When V_O with added H near the a-HfO₂/a-In₃GaZn₂O₈ interface (in the amorphous HfO₂, 0.8 Å away from interface 1) is calculated with HISS (remark: one site in one model; one charge is only metastable; the passivant doesn't stay bonded at the defect; the defect moves or rebonds away from this site; the same calculation in HSE06 missed its lab check), the E_t − E_v (+3/+1), a-In₃GaZn₂O₈ is 3.25 eV.